Simulation summary

| compound | symmetry | functional | remark | energy of mixing from WO3 and MoO3 in the P4/nmm structure [meV/atom] |
|---|---|---|---|---|
| MoWO6 | P4mm | PET-OMat-S (machine-learned potential) | doubtful: the cell and its end members may not have kept one structure | 8.372 |